Computed values

Cd(NH$_{2}$)I [Pmma, no. 51]
functional: r2SCAN+rVV10
m*$_{DOS}$,h: 1.0 m_e
valence-band effective DOS at room temperature: 2.6e+19 cm⁻³
ΔE(VB1–VB2): 0.48 eV

Rb3BiCl6 [P21/c]
functional: r2SCAN+rVV10 shifted to the HSE06 gap
photon energy at which the direct absorption coefficient reaches 1 μm⁻¹: 5.15 eV
theoretical energy difference ΔE (absorption onset minus band gap): 0.04 eV
photon energy at which the direct absorption coefficient reaches 10 μm⁻¹: 5.23 eV
direct-transition absorption coefficient α(589 nm): 0.00 per μm
ideal solar conversion efficiency of a 0.5 micron thick PV cell without phonon-assisted absorption: 0.0 %

Mg$_{4}$RuIrSi$_{2}$ [P$\bar{6}$m2, no. 187]
functional: r2SCAN
V$_{zz}$(Ru): -9.91 ×10²¹ V/m²
EFG asymmetry parameter η at the Ru site: 0.00
magnitude of the Ru quadrupole coupling constant: 110 MHz
Ru NQR frequency ν$_{NQR}$ (highest line): 33.1 MHz

SrBe$_{13}$ [Fm$\bar{3}$c, no. 226]
functional: r2SCAN
ΔH$_{f}$: -0.06 eV atom⁻¹